Calculated properties

We ran PBEsol on HSE06 geometries on the La_Hf–Ta_Hf pair in HfZrO4 (space group Pc) (polar orthorhombic phase, Hf and Zr in alternate (001) planes, charge +1, spin 1/2, about C1 symmetry, nucleus: O with 2 Hf at 2.03 to 2.15 Å and 1 Zr at 2.16 Å, 4.55 Å from the atom with the most spin) (remark: a lower, rearranged state exists) and found that its isotropic part of the ¹⁷O hyperfine tensor is -2.78 MHz, its A_dip(¹⁷O) (A∥ = A_iso + 2A_dip) is -7.02 MHz, its ¹⁷O quadrupolar coupling constant CQ is 1.05 MHz and its spin density integrated over the atom's Voronoi cell is 0.045 electrons.
We ran r2SCAN on HSE06 geometries on the C_O–Y_Zr pair in monoclinic ZrO2 (space group P21/c) (charge +2, spin 1/2, on the O site with 3 Zr at a mean 2.09 Å, about C1 symmetry, nucleus: O with 1 C at 1.37 Å, 1 Zr at 2.15 Å and 1 Y at 2.30 Å, 1.37 Å from the atom with the most spin) (remark: in a test radical the isotropic part was over 25% off the all-electron value) and found that its isotropic part of the ¹⁷O hyperfine tensor is -22.2 MHz and its A_dip(¹⁷O) (A∥ = A_iso + 2A_dip) is -19.9 MHz.